First-principles data

anatase (titanium dioxide), substitutional nickel on the titanium site (Ni$_{Ti}$), charge -2, spin 1, about D2d symmetry, nucleus: Ti with 6 O at 1.83 to 2.00 Å, 3.74 Å from the atom with the most spin, mean of 4 alike
functional: PBEsol on HSE06 geometries
remark: hardly checked against measurements for such a metal
⁴⁷Ti isotropic hyperfine coupling constant: -0.45 MHz
dipolar hyperfine constant T for ⁴⁷Ti (A∥ = a$_{iso}$ + 2T): -0.30 MHz

antiferrodistortive strontium titanate, substitutional palladium on the titanium site (Pd$_{Ti}$), charge -2, spin 1, about Ci symmetry, nucleus: Ti with 6 O at 1.80 to 2.02 Å, 3.9 Å from the atom with the most spin, mean of 4 alike
functional: PBEsol on HSE06 geometries
remark: hardly checked against measurements for such a metal; much of the isotropic part may be the PAW potential's error; some of the distortion may be the host's own; the orbital term is left out, and may be large
⁴⁷Ti isotropic hyperfine coupling constant: -4.06 MHz